r2SCAN gives InY3N4 [#221] a formation energy of -1.4 eV atom⁻¹. HSE06 predicts that TaCuO3 [#167] (temperature: 300) has a lattice thermal conductivity along the most conductive direction at 300 K from the Boltzmann transport equation with HSE06 of 6.30 W/m-K, a directionally averaged lattice thermal conductivity κL of the isotopically pure crystal at 300 K from the HSE06 phonon BTE of 5.69 W/m-K, a fractional four-phonon scattering rate Γ4/Γ_tot of heat-carrying phonons at 300 K from the HSE06 Boltzmann transport equation (BTE) of 17.9 %, a MFP below which phonons contribute 50% of κ_lat at 300 K (HSE06, BTE) of 10.4 nm, an aa component of the lattice thermal conductivity tensor at 300 K (phonon Boltzmann equation, DFT-HSE06) of 5.36 W/m-K and a κL along b at 300 K (BTE, HSE06) of 5.36 W/m-K. r2SCAN+U predicts that NbFeCa2O6 [#146] has a volumetric mass density of 4.53 g/cm^3 and a formation energy with respect to competing phases of 20 meV atom⁻¹. r2SCAN+rVV10 predicts that SrGa2Si2As2 [R-3m] has a shear modulus μ of 50 GPa and an elastic modulus of 122 GPa. r2SCAN+U predicts that a (10-14)-oriented Cr3FeO6 surface [#146] (remark: may be polar) has an E_surf of 1.9 J/m^2. HSE06 predicts that Tl2In2P2O12S [#19] has a formation energy of -1.8 eV atom⁻¹. LDA gives TcMo4SiB2 [#140] a bulk modulus B0 of 308 GPa. HSE06 gives Mg6SeS5 [#12] a computed direct band gap of 3.63 eV, a computed band gap with SOC of 3.48 eV, a volumetric mass density of 2.96 g/cm^3 and a formation energy with respect to competing phases of 10 meV atom⁻¹. HSE06 gives InGa5N6 [P-4m2] an average volume per atom of 12 Å^3/atom. r2SCAN+U predicts that CuCs3O3 [#14] has a four-phonon scattering fraction for heat-carrying modes at 300 K from the Boltzmann transport equation with r2SCAN+U of 18.0 %. HSE06 predicts that bismuthinite (Bi2S3) [Pnma] (carriers: holes) has a hole mass mh along the lowest-mass direction with the HSE06 hybrid functional of 1.15 mₑ, a mh* in the heaviest direction (HSE06) of 1.93 mₑ, a valence-band DOS effective mass md* from HSE06 of 3.02 mₑ, an assured HSE06 hole DOS effective mass of 3.01 mₑ, a hole Fermi surface complexity factor (HSE06) of 3.1 and an assured Nv*K* for holes (HSE06) of 3.1. r2SCAN+rVV10 gives a (100)-oriented Al4AgNaK2S8 surface [#2] an E_surf of 0.5 J/m^2.